Compound & Symmetry & System & Theory & Remark & Result \\
\hline
TaNbAsP & Imm2 & neutral Ta on the Nb site, calculated in a cell of 36 atoms & r2SCAN+rVV10 & - & electronic density of states near the Fermi level (within about 0.4 eV) 0.191 states/eV per atom \\
NbWCSi & Pmm2 & As on the Si site, 1-in-8 replacement & GGA-PBEsol & - & electronic density of states near the Fermi level (within about 0.4 eV) 0.429 states/eV per atom \\
Zr2V3Fe & R-3m & Sc substituting for Zr, 25% Sc & LDA & - & electronic density of states near the Fermi level (within about 0.4 eV) 1.077 states/eV per atom \\
ordered CdSe$_{0.75}$S$_{0.25}$ & Pm$\bar{3}$m & neutral missing Se atom, calculated in a cell of 32 atoms & GGA-PBEsol & doubtful: the average over energy may be far from the value at the Fermi level itself, and can even change the other way & electronic density of states near the Fermi level (within about 0.4 eV) 0.117 states/eV per atom \\
BeGePAs & R3m & neutral Be on the Ge site, calculated in a cell of 28 atoms & LDA & - & electronic density of states near the Fermi level (within about 0.4 eV) 0.190 states/eV per atom \\
HfTaSe3Te & Pm & Y substituting for Hf (next to 6 Se), 12.5% Y & PBE+D3(BJ) & - & electronic density of states near the Fermi level (within about 0.4 eV) 0.382 states/eV per atom \\
Zr2W2C3 & R3m & neutral C interstitial, 28-atom cell & LDA & - & electronic density of states near the Fermi level (within about 0.4 eV) 0.358 states/eV per atom \\
WAl$_{12}$ & Im$\bar{3}$ & - & r²SCAN & - & electronic density of states near the Fermi level (within about 0.4 eV) 0.309 states/eV per atom \\
Nb$_6$BC$_3$ & C2 & - & r2SCAN+D3(BJ) & - & electronic density of states near the Fermi level (within about 0.4 eV) 0.379 states/eV per atom \\
NbW$_3$SeS$_3$Te$_4$ & Pm & - & PBE+D3(BJ) & doubtful & electronic density of states near the Fermi level (within about 0.4 eV) 0.302 states/eV per atom \\
PtHgSn & F$\bar{4}$3m & Ni on the Pt site, 1-in-8 replacement & GGA-PBEsol & - & electronic density of states near the Fermi level (within about 0.4 eV) 0.434 states/eV per atom \\
Pd$_3$Ag$_2$CuSn$_2$ & Pmm2 & As on the Sn site (site 1 of 2), 12.5% As substitution & optB88-vdW & - & electronic density of states near the Fermi level (within about 0.4 eV) 0.400 states/eV per atom \\
PdNiP & P31m & - & GGA-PBE & - & electronic density of states near the Fermi level (within about 0.4 eV) 0.536 states/eV per atom \\
CdGeN$_2$ & P3m1 & C on the N site (next to 1 Ge), 12.5% C substitution & PBE+rVV10L & - & electronic density of states near the Fermi level (within about 0.4 eV) 0.197 states/eV per atom \\
ZnSnAs2 & R3m & Te substituting for As (next to 1 Sn and 3 Zn), 1 in 14 & GGA-PBEsol & - & electronic density of states near the Fermi level (within about 0.4 eV) 0.143 states/eV per atom \\
RuCuAl$_4$ & P4/mmm & - & r²SCAN & - & electronic density of states near the Fermi level (within about 0.4 eV) 0.342 states/eV per atom \\
ZrTi$_2$N$_3$ & P$\bar{3}$m1 & - & GGA-PBE & - & electronic density of states near the Fermi level (within about 0.4 eV) 0.376 states/eV per atom \\
Co$_3$Cu & Pm$\bar{3}$m & - & GGA-PBE & - & electronic density of states near the Fermi level (within about 0.4 eV) 1.123 states/eV per atom; DOS spin polarization near E$_F$ -71.78 %; maximum atom-resolved spin moment 1.752 μB; enthalpy of mixing ΔH$_{mix}$ with respect to pure Fm$\bar{3}$m cobalt and Fm$\bar{3}$m copper 112.9 meV per atom \\
fcc Ni & - & Zn at a substitutional site, 3.7% Zn substitution & LDA & - & electronic density of states near the Fermi level (within about 0.4 eV) 1.511 states/eV per atom; DOS spin polarization near E$_F$ -55.22 %; total spin magnetic moment of the cell 14.59 μB; maximum atom-resolved spin moment 0.600 μB \\
γ-CuTi-type ZrAg & - & In on the Ag site, 1-in-16 replacement & r2SCAN+D3(BJ)-ATM & - & electronic density of states near the Fermi level (within about 0.4 eV) 0.508 states/eV per atom \\
In$_2$Ga$_2$SbAsBi$_2$ & R3m & - & GGA-PBEsol & - & electronic density of states near the Fermi level (within about 0.4 eV) 0.141 states/eV per atom; energy relative to the composition-weighted average of InGaSbBi and InGaAsBi in their R3m forms 5.681 meV per atom \\
CrFeN$_2$ & P3m1 & S on the N site (next to 1 Cr and 3 Fe), 12.5% S substitution & GGA-PBE & - & electronic density of states near the Fermi level (within about 0.4 eV) 0.726 states/eV per atom; DOS spin polarization near E$_F$ 12.53 %; total spin magnetic moment of the cell 5.609 μB; maximum atom-resolved spin moment 1.545 μB \\
Au$_2$PbP$_2$ & Cmcm & neutral P on the Au site (3-fold site), calculated in a cell of 30 atoms & rev-vdW-DF2 & - & electronic density of states near the Fermi level (within about 0.4 eV) 0.314 states/eV per atom \\
IrMoO$_5$ & Amm2 & neutral missing Mo atom, +1.2% biaxial strain in the (001) plane of the ordered structure, 28-atom supercell & LAK & - & electronic density of states near the Fermi level (within about 0.4 eV) 0.468 states/eV per atom \\